* monoclinic Ni3Sb2As2 (space group P2_1/c, No. 14), (010) face, d_slab = 12.7 Å: PET-OMat-S (machine-learned potential) surface energy 0.73 J/m2